| Compound | Symmetry | Case | Theory | Remark | Isotropic ⁷³Ge hyperfine coupling a [MHz] | Axial ⁷³Ge hyperfine coupling b (A∥ = a + 2b) [MHz] |
|---|---|---|---|---|---|---|
| diamond-cubic Ge | - | substitutional cadmium dopant, at the measured lattice, charge 0, spin 1, about C3v symmetry, nucleus: Ge with 4 Ge at 2.44 to 2.45 Å, 3.93 Å from the atom with the most spin, mean of 3 alike | hybrid DFT (HSE06) | probably depends on the cell's size; sensitive to the k-mesh; the isotropic part lacks core polarization | -1.06 | -0.75 |
| α-quartz GeO2 | P3121 | Hf on Ge's site next to a vacancy of O, charge +1, spin 1/2, about C1 symmetry, nucleus: Ge with 3 O at 1.77 to 1.78 Å, with the most spin | PBEsol on HSE06 geometries | this charge is never the stable one; the isotropic part lacks core polarization | -602 | -19.3 |